Computed values

With r²SCAN+rVV10, we obtain for an unsupported 8-cation-layer HfO$_{2}$ (110) slab cleaved from the monoclinic P21/c phase (with 3 × (O replaced by 2 F) on each face per 38 Å² cell) (remark: not checked against measurements; the k-mesh can miss a band edge) a bulk-referenced electron affinity (average of the two surfaces) of 5.37 eV.
With r²SCAN+rVV10, we obtain for an unsupported 6-cation-layer ZrO$_{2}$ (100) slab cleaved from the monoclinic P21/c phase (with 2 HF taken up on each face per 28 Å² cell) (remark: not checked against measurements; sensitive to the arrangement of H; the k-mesh can miss a band edge) a bulk-referenced electron affinity (average of the two surfaces) of 3.79 eV.
With HSE06 on r²SCAN+rVV10 geometries, we obtain for an unsupported 8-cation-layer Hf$_{0.5}$Zr$_{0.5}$O$_{2}$ (101) slab cleaved from the monoclinic P21/c phase (Hf and Zr in alternate planes, bare) (remark: not checked against measurements; the k-mesh can miss a band edge) a bulk-referenced electron affinity (average of the two surfaces) of 1.54 eV.
Calculations on an unsupported (100) thin film of I41/amd anatase TiO$_{2}$ with a thickness of 9 metal-atom layers (bare) with one-shot HSE06 on r²SCAN+rVV10 orbitals and geometries (remark: not checked against measurements; one-shot gaps come out too wide in this compound; the k-mesh can miss a band edge) yield a bulk-referenced electron affinity (average of the two surfaces) of 4.08 eV.